The reaction Si3H8(g) + H* → Si2H5* + SiH4(g) (exchange with a surface group; the molecule's Si atom gives one of its own H atoms to the leaving group, and takes the surface's) at a surface Si atom on H-covered Si(001)-2×1 (2.36 nm² cell) was studied in rev-vdW-DF2//r²SCAN+rVV10 (remark: not checked against measurements), where its Ea from the adsorbed state equals 1.55 eV, its apparent activation energy (TS relative to the separated reactants) equals 1.10 eV, its ΔE‡_rev (adsorbed products) equals 1.66 eV and its energetic span of the reaction path, desorption included (largest rise from any state to a later one) equals 1.55 eV.
Within RPBE//r²SCAN+rVV10, the reaction O-SiH3* + H2O2 → O-SiH2(OOH)* + H2 (co-reactant's ligand exchange; following O-H* + SiH3(NiPr2) → O-SiH3* + HNiPr2; the grafted Si is bonded to one O of the surface) on α-cristobalite SiO2(101) with 4.9 single silanols per nm² (1.63 nm² cell) (remark: r2SCAN+rVV10 missed its lab check on barriers; a lower path may exist) is found to have an Ea from the adsorbed state of 1.45 eV, an apparent activation energy (TS relative to the separated reactants) of 1.11 eV and a ΔE‡_rev (adsorbed products) of 1.66 eV.
The reaction HexSH → C6H13S* + H* (by S-H scission; HexSH = hexanethiol) on amorphous HfO2 surface with an OH density of 6.7 nm⁻² (1.19 nm² periodic slab model) was studied in r²SCAN+rVV10 (remark: this method missed its lab check on barriers; one patch of a glass that a learned potential made; other bonds change too), where its activation barrier relative to the adsorbed state equals 0.34 eV and its apparent barrier (transition state vs. separated reactants) equals -0.90 eV.
The etch step (*C)3SiH + HCl(g) → (*C)3SiCl + H2(g) (HCl replacing H) on hydrogen-terminated 4H-SiC(0001) with one Si-H bond per top-layer Si atom (lateral cell size: 0.98 nm²) was studied in HSE06-D3(BJ)//r²SCAN+rVV10 with a ωB97M-V cluster correction (remark: r2SCAN+rVV10 missed its lab check on barriers; on the hexagonally stacked one of this polytype's two terraces), where its Ea (from the adsorbed state) equals 1.86 eV, its E(TS) − E(separated reactants) equals 1.72 eV, its ΔE‡_rev (adsorbed products → TS) equals 2.75 eV and its overall reaction barrier, taken as the greatest climb from any state to a later one on the energy profile including desorption equals 1.86 eV.
The reaction O-H* + BuCN → O-(BuCN·H)* (BuCN = pentanenitrile) on amorphous Al2O3 surface with an OH density of 7.2 nm⁻² (1.11 nm² periodic slab model) was studied in HSE06-D3(BJ)//r²SCAN+rVV10 (remark: r2SCAN+rVV10 missed its lab check on barriers; a higher saddle may lie on the way; one patch of a glass that a learned potential made; the slab has a lower form), where its activation barrier relative to the adsorbed state equals 1.43 eV and its apparent barrier (transition state vs. separated reactants) equals 0.25 eV.
The etch step CH3Cl(g) → CH3 (on 1 Si) + Cl (on 1 Si) (CH3Cl breaking its C-Cl bond) on clean Pnma-NiSi(010) (shortest cell edge along b) (in-plane supercell area: 1.13 nm2) was studied in RPBE//r²SCAN+rVV10 (remark: not checked against measurements; a structure isn't fully relaxed; the surface is metastable, as it has a lower form), where its Ea from the adsorbed state equals 0.90 eV, its energy of the transition state relative to the isolated reactants equals 0.97 eV, its reverse barrier equals 3.09 eV and its overall energy barrier (largest energy rise from any state to any later state) equals 0.97 eV.
The reaction SiMe2(C2H4CF3)(NMe2) → SiMe2(C2H4CF3)* + NMe2* (SiMe2(C2H4CF3)(NMe2) = (dimethylamino)dimethyl(3,3,3-trifluoropropyl)silane) on bare Cu(111) slab (0.88 nm² periodic slab model) was studied in RPBE//r²SCAN+rVV10 (remark: r2SCAN+rVV10 missed its lab check on barriers; crowded by its periodic images), where its activation barrier relative to the adsorbed state equals 2.17 eV and its apparent barrier (transition state vs. separated reactants) equals 3.18 eV.
The etch step *AlF + *N + HF(g) + H2O(g) → *AlF-F + *N-H + H2O(g) (HF splitting its H-F bond over AlF and N, with H2O as the proton's relay) on AlN(0001), with three F for every four top Al atoms (N–Al = 1.91/1.93/1.94/1.95 Å for one N of the site before the step, 1.00 nm² supercell) was studied in HSE06-D3(BJ)//r²SCAN+rVV10 (remark: not checked against measurements; a higher saddle may lie on the way; a lower path may exist; other bonds change too; the polar slab has an unscreened field; the saddle covers only a later part of the step), where its Ea (from the adsorbed state) equals 2.69 eV and its E(TS) − E(separated reactants) equals -1.07 eV.
The reaction C2H3O2* + H2O → AcOH + OH* at a full inhibitor layer of acetic acid (bound by AcOH → C2H3O2* + ½ H2; 5.6 per nm²) on bare (100) face of TiN (1.78 nm² periodic slab model) was studied in rev-vdW-DF2//r²SCAN+rVV10 (remark: r2SCAN+rVV10 missed its lab check on layers' densities and losses; a higher saddle may lie on the way; the saddle may be that of another motion; the top comes before the co-reactant splits), where its activation barrier relative to the adsorbed state equals 1.33 eV and its apparent barrier (transition state vs. separated reactants) equals 0.69 eV.
Within rev-vdW-DF2//r²SCAN+rVV10, the etch step (*N)3SiF + H2O(g) → (*N)2SiF(OH) + *NH (H2O breaking the Si-N back bond) on amorphous Si3N4 with 4.3 NH2 and 4.3 NH per nm² (bonded neighbors of one Si in the initial state: F (1.59 Å), N (1.73 Å), N (1.76 Å), N (1.78 Å), lateral cell area 1.16 nm²) (remark: r2SCAN+rVV10 missed its lab check on barriers; its edge-sharing tetrahedra may be unusually reactive; one patch of a glass that a learned potential made; one site of one small amorphous model; the surface is metastable, as it has a lower form) is found to have an Ea from the adsorbed state of 0.94 eV, an energy of the transition state relative to the isolated reactants of 0.36 eV and a reverse barrier of 1.81 eV.
The etch step *ReCl2 + *Cl → ReCl3(g) (the Re is an adatom, and takes Cl from the terrace) on Re(0001) at a terrace loading of 5.7 Cl/nm² (in-plane supercell area: 1.05 nm2) was studied in RPBE//r²SCAN+rVV10 (remark: not checked against measurements), where its activation barrier equals 0.95 eV and its barrier for the reverse step, starting from the adsorbed products equals 0.51 eV.
Within RPBE//r²SCAN+rVV10, the reaction Ge-H* + HfCl4 → Ge-HfCl3* + HCl (ligand exchange on a hydrogen-ended surface) on germanium (100)-(2×1) surface, dimer dangling bonds each saturated by one H (1.28 nm² simulation cell) (remark: not checked against measurements) is found to have an Ea from the adsorbed state of 1.41 eV, an apparent activation energy (TS relative to the separated reactants) of 1.92 eV, a ΔE‡_rev (adsorbed products) of 0.24 eV and an energetic span of the reaction path, desorption included (largest rise from any state to a later one) of 1.92 eV.